Computed values

We ran hybrid DFT (HSE06) on Ba$_{24}$NiZr$_5$O$_{36}$ (P-3, #147) and found that its calculated band gap E$_g$ is 2.95 eV.

We ran r2SCANh on Ag3BiTe4 (C2/m) and found that its volume per atom is 27.9 Å3/atom.

When V$_6$CrSi (Pm-3, #200) is calculated with DFT (r2SCAN), the bulk elastic modulus is 186 GPa.

We ran DFT (r2SCAN) on Sr$_2$Cu$_3$O$_5$ (Cmmm, #65) and found that its calculated minimum direct band gap is 0.99 eV and its calculated band gap including spin-orbit coupling is 0.60 eV.